Q: What does DFT (r2SCAN) give for V<sub>C</sub>-mediated Si<sub>C</sub> diffusion in diamond (carbon) (path: the lowest for long-range travel, charge -2) (remark: this method missed its lab check)?
A: The activation energy for migration under hydrostatic strain, volume change -1.5% is 7.939 eV, the activation energy for migration under hydrostatic strain, volume change +1.5% is 7.650 eV, the E<sub>m</sub> at -2% biaxial (001) in-plane strain, most favourable orientation is 7.813 eV, the E<sub>m</sub> at +2% biaxial (001) in-plane strain, most favourable orientation is 7.140 eV, the E<sub>m</sub> under [110] uniaxial stress at -1% strain (most favourable orientation) is 7.667 eV and the E<sub>m</sub> under [110] uniaxial stress at +1% strain (most favourable orientation) is 7.639 eV.

Q: What does DFT (r2SCAN) give for Al<sub>i</sub> diffusion in gallium monoarsenide (path: the lowest for long-range travel, charge +3) (remark: this method missed its lab check)?
A: The activation energy for migration under hydrostatic strain, volume change -1.5% is 0.929 eV, the activation energy for migration under hydrostatic strain, volume change +1.5% is 0.923 eV, the E<sub>m</sub> at -2% biaxial (001) in-plane strain, most favourable orientation is 0.924 eV, the E<sub>m</sub> at +2% biaxial (001) in-plane strain, most favourable orientation is 0.908 eV, the E<sub>m</sub> under [110] uniaxial stress at -1% strain (most favourable orientation) is 0.920 eV and the E<sub>m</sub> under [110] uniaxial stress at +1% strain (most favourable orientation) is 0.918 eV.

Task: estimate the DFT (PBEsol) result for V<sub>N</sub>-mediated S<sub>N</sub> diffusion in rocksalt zirconium(III) nitride (space group Fm-3m, No. 225) (path: the lowest for long-range travel) (remark: a rival form or path lies close; not checked against measurements).
Answer: activation energy for migration under hydrostatic strain, volume change -1.5% 4.017 eV, activation energy for migration under hydrostatic strain, volume change +1.5% 3.823 eV, E<sub>m</sub> at -2% biaxial (001) in-plane strain, most favourable orientation 3.683 eV, E<sub>m</sub> at +2% biaxial (001) in-plane strain, most favourable orientation 3.088 eV, E<sub>m</sub> under [100] uniaxial stress at -1% strain (most favourable orientation) 3.691 eV and E<sub>m</sub> under [100] uniaxial stress at +1% strain (most favourable orientation) 3.736 eV

Q: What does DFT (r2SCAN) give for Mg<sub>i</sub> diffusion in disilicon dinitride oxide (space group Cmc2<sub>1</sub>, No. 36) (path: the lowest for long-range travel along one line, charge +2) (remark: not checked against measurements)?
A: The activation energy for migration under hydrostatic strain, volume change -1.5% is 0.755 eV, the activation energy for migration under hydrostatic strain, volume change +1.5% is 0.496 eV, the migration energy at -2% biaxial strain in the (001) plane is 0.898 eV, the migration energy at +2% biaxial strain in the (001) plane is 0.403 eV, the migration energy at -1% strain under uniaxial stress along [100] is 0.598 eV and the migration energy at +1% strain under uniaxial stress along [100] is 0.654 eV.